Simulation summary

Task: estimate the HSE06 result for Bi2O6Sr (space group P-31m, No. 162).
Answer: calculated minimum direct energy gap 3.05 eV, calculated band gap with SOC 2.96 eV, theoretical density 6.97 g/cc and ΔE vs. competing phases 24 meV per atom
As measured, it has an optical gap of 2.0 eV (diffuse reflectance).

Task: estimate the HSE06 result for CaThN2 (space group I41/amd).
Answer: calculated minimum direct energy gap 1.92 eV and calculated band gap with SOC 1.55 eV